First-principles data

Calculations on KHCl2 in No. 166 (keeping the KHBr2 lattice) with HISS yield a bulk modulus B_0 of 4 GPa.
With MACE-MPA-0 (machine-learned potential), we obtain for IrCu2Al3 in No. 164 a bulk modulus B_0 of 168 GPa.
With PET-OMat-S (machine-learned potential), we obtain for Sc2Hf2Pd9Pt3 in No. 8 a bulk modulus B_0 of 171 GPa.
With PET-OMat-S (machine-learned potential), we obtain for MnPd2Ni in No. 123 (remark: not the ground state) a bulk modulus B_0 of 109 GPa.
With Stillinger-Weber (force field), we obtain for Cd2Zn3S3Se2 in No. 160 a bulk modulus B_0 of 71 GPa.
Calculations on ZrAgIn in No. 189 with DFT-r2SCAN yield a bulk modulus B_0 of 108 GPa.
With DFT-r2SCAN, we obtain for LaAgOSe in P4/nmm a bulk modulus B_0 of 74 GPa.
With DFT-r2SCAN, we obtain for Mn3Fe2IrSi6 in No. 12 (remark: doubtful) a bulk modulus B_0 of 268 GPa.
With DFT-PBEsol, we obtain for B2 MgLa in No. 221 a bulk modulus B_0 of 37 GPa.
Calculations on LiTiPt2 in No. 123 with DFT-PBEsol (remark: doubtful) yield a bulk modulus B_0 of 165 GPa.
Calculations on Mo4C3 in R-3m with DFT-r2SCAN yield a bulk modulus B_0 of 276 GPa.
Calculations on Ni2Co3Cu3Al2 in No. 6 with EAM (force field) yield a bulk modulus B_0 of 97 GPa.
With DFT-PBEsol, we obtain for BiGaCl6 in No. 148 (keeping the BiAlCl6 lattice) a bulk modulus B_0 of 32 GPa.
With DFT-r2SCAN, we obtain for TiTa2Al2 in No. 127 (keeping the TiMo2Al2 lattice) a bulk modulus B_0 of 221 GPa.
With Stillinger-Weber (force field), we obtain for Zn6SSeTe4 in No. 8 a bulk modulus B_0 of 43 GPa.
Calculations on HfZrTa6Ge4 in No. 38 with PET-OMat-S (machine-learned potential) yield a bulk modulus B_0 of 167 GPa.
Calculations on TiCo5 in No. 8 with MACE-MPA-0 (machine-learned potential) yield a bulk modulus B_0 of 181 GPa.
With DFT-HSE06, we obtain for Mn2P in P63/mmc a bulk modulus B_0 of 248 GPa.
Calculations on Nb3Mn5Co3Al in No. 156 with DFT-r2SCAN yield a bulk modulus B_0 of 252 GPa.
Calculations on Cr6SnP in Pm-3 with DFT-r2SCAN (remark: doubtful) yield a bulk modulus B_0 of 198 GPa.
With SevenNet-l3i5 (machine-learned potential), we obtain for ScLiAlSn in No. 47 (keeping the ScAgAlSn lattice) a bulk modulus B_0 of 54 GPa.
Calculations on FeCoNi2 in No. 44 with PET-OMat-S (machine-learned potential) yield a bulk modulus B_0 of 153 GPa.
With DFT-r2SCAN, we obtain for K2MgGeS4 in No. 121 a bulk modulus B_0 of 29 GPa.
With PET-OMAD-S (machine-learned potential), we obtain for Sr4Mg4SnSb3 in No. 6 a bulk modulus B_0 of 35 GPa.
With DFT-PBEsol, we obtain for RhNiAl in No. 156 a bulk modulus B_0 of 180 GPa.
With DFT (LDA), we obtain for K2TiN2 in No. 164 a bulk modulus B_0 of 41 GPa.
Calculations on MoCo5 in No. 65 with DFT-r2SCAN yield a bulk modulus B_0 of 208 GPa.
With DFT-PBEsol, we obtain for HfTiAsSb in No. 186 a bulk modulus B_0 of 108 GPa.
Calculations on La2Au6Tl in P-3m1 (on the lattice of La2Au6Al) with DFT-HSE06 yield a bulk modulus B_0 of 116 GPa.
Calculations on Hf3AuN in No. 221 with rVV10 yield a bulk modulus B_0 of 170 GPa.
Calculations on Mg2Co3Ga in No. 166 with DFT-PBEsol yield a bulk modulus B_0 of 125 GPa.
Calculations on B2Al4As5P in P3m1 with DFT-PBEsol yield a bulk modulus B_0 of 85 GPa.